Simulation summary

According to ωB97M-V/C-PCM//B3LYP-D4, Ge–O bond cleavage in Ge(OH)3-OGeH3 (a cluster model of GeO2) by H2O2 in aqueous solution with the reagent's O–O bond left intact (1 M etchant, 3 more waters treated explicitly, associative channel) (remark: this method missed its lab check) has an effective activation Gibbs energy at 25 °C (maximum rise above the lowest preceding minimum, reactants included) of 52.4 kJ/mol and a log10 of the reaction rate per bond in 1/s from the Eyring equation at 25 °C with 1 M etchant of 3.6.

According to LC-ωPBE-D3(BJ)/SMD//B3LYP-D4, the aqueous cleavage of the Si-H bond of SiH(GeH3)2-H (a cluster model of SiGe) by F⁻ (3 further explicit waters, etchant at 1 mol/L, associative path) (remark: this method missed its lab check) has an effective activation Gibbs energy at 25 °C (maximum rise above the lowest preceding minimum, reactants included) of 127.6 kJ/mol and a log10 of the reaction rate per bond in 1/s from the Eyring equation at 25 °C with 1 M etchant of -9.6.